Calculated properties

HSE run on FeCo6Pd in Pmm2 (remark: doubtful: it includes the strain energy of another functional's geometry) finished: formation energy from the elements = -0.03 eV/atom
SevenNet-0 (machine-learned potential) run on PtNi7Ge4 in P-3m1 finished: volume per atom = 12.4 Å³ per atom
vdW-DF-C09 run on Y3Rh2ZnAu2 in Ama2 finished: N(E) within ~0.4 eV of E_F = 0.593 states/eV per atom
r²SCAN+D3(BJ) run on C18H10F6 in P-1 finished: calculated lowest direct band-gap energy E_dir = 1.465 eV